{"compound": "LaRuSi₃", "space_group": "Fmm2, No. 42", "method": "PBEsol+DMFT", "largest long-lived d-shell local moment in the paramagnetic state [Bohr magnetons]": 0.022, "largest instantaneous d-shell magnetic moment [Bohr magnetons]": 1.397, "quasiparticle mass enhancement factor m*/mb": 1.041}
{"compound": "Pb₂Cd₂SSe₃", "space_group": "Pm, No. 6", "system": "[001], [010] shear strain component = +3.6%", "method": "rev-vdW-DF2", "calculated energy band gap [eV]": 0.42}
{"compound": "ZrAgZn₂", "space_group": "F-43m, No. 216", "method": "HSE06 hybrid DFT", "lowest zone-centre optic mode frequency (negative when imaginary) [cm-1]": 131.4}
{"compound": "PbSi₂", "space_group": "P2/m, No. 10", "system": "with the lattice vectors of SnSi₂", "method": "MS2", "N(E) within ~0.4 eV of EF [states/eV per atom]": 0.126}
{"compound": "Ru5Ir", "space_group": "P-62m", "method": "r2SCAN meta-GGA", "basal-plane resistivity due to electron-phonon scattering at 300 K [μΩ·cm]": 9.691, "phonon-limited resistivity along the c axis at 300 K [μΩ·cm]": 7.054, "electron-phonon coupling constant λ": 0.496, "conduction-electron mean free path at 300 K [nm]": 7.569}
{"compound": "In4Bi3SbS4", "space_group": "P1", "method": "r2SCAN+D3(BJ)", "theoretical density [g/cc]": 6.163, "mean NN distance [angstrom]": 2.652, "lattice parameter along the a axis [angstrom]": 6.507, "unit-cell parameter b [angstrom]": 8.014, "lattice constant c [angstrom]": 8.116, "mean Sb–neighbor distance (3 nearest neighbors) [angstrom]": 2.885}
{"compound": "SrMgC₄", "space_group": "Cmmm, No. 65", "method": "DFT (PBEsol)", "electron effective mass m* [m_e]": 0.49}
{"compound": "Nb₄TaC₂N₃", "space_group": "P-6m2, No. 187", "method": "DFT (PBEsol)", "C33 [GPa]": 814.6, "C44 [GPa]": 158.7, "νH": 0.249, "isotropic aggregate VP [km s⁻¹]": 7.816, "polycrystalline shear wave velocity [km s⁻¹]": 4.518, "Debye temperature ΘD from the average sound velocity [K]": 673.5}
{"compound": "primitive-mixed CuAu copper zinc tin sulphide", "system": "(001) in-plane biaxial strain of -3.6%", "method": "PET-OMAD-S (machine-learned potential)", "lowest zone-centre optic mode frequency (negative when imaginary) [cm-1]": 65.64}
{"compound": "Ba₃PCl₃", "space_group": "Pm-3m, No. 221", "method": "BEEF-vdW", "remark": "without LO-TO splitting", "top zone-centre optical mode [cm-1]": 159}
{"compound": "HfTeSe", "space_group": "C2/m, No. 12", "system": "at a pressure of 6 GPa", "method": "r2SCAN+D3(BJ)", "N(E) within ~0.2 eV of EF [states/eV per atom]": 0.124}
{"compound": "In₃P₂As", "space_group": "P-3m1, No. 164", "system": "uniaxial [0001] strain of +0.5%", "method": "HSE06 hybrid DFT", "calculated energy band gap [eV]": 0.00}